formula  space group  case  functional  remark  result
SrAu₂Al₂(100) surface  I4/mmm, No. 139  thickness t = 6.5 Å  r2SCAN meta-GGA  -  electronic DOS in a window of about ±0.2 eV centered on the Fermi energy 0.475 states/eV per atom
Cd₂Ge₂As₃P  C2, No. 5  -  DFT-LDA  -  V/N 23.8 Å^3/atom
PtAgO₂  C2/m, No. 12  -  DFT (PBEsol)  -  V/N 13.0 Å^3/atom
In7As5Sb2  Immm  neutral In vacancy (site 3 of 4), 28-atom cell  r2SCAN meta-GGA  -  electronic DOS in a window of about ±0.4 eV centered on the Fermi energy 0.558 states/eV per atom
AgS₂  Cc, No. 9  V_Ag (q = 0) (site 2 of 2), supercell of 36 atoms  r2SCAN+D4  -  calculated largest Eg near the Fermi energy 1.815 eV; calculated E_gap (HOMO-LUMO) 0.000 eV
Pd₂Au₅Ag₂  -  thin (001)-oriented layer, ~8 Å thick, indexed on the ordered crystal's axes, outermost Au replaced by Hg  HSE06 hybrid DFT  -  electronic DOS in a window of about ±0.2 eV centered on the Fermi energy 0.244 states/eV per atom
TaRu₃B  Pm3̄m, No. 221  Ru_B (q = 0), 40 atoms per supercell, pure elements as reference  SG4  doubtful: it includes the strain energy of another functional's geometry  defect formation enthalpy ΔHf 7.24 eV
NbWAl₆(010) surface  C2/m, No. 12  thickness t = 7.7 Å  DFT (PBEsol)  -  electronic DOS in a window of about ±0.2 eV centered on the Fermi energy 0.501 states/eV per atom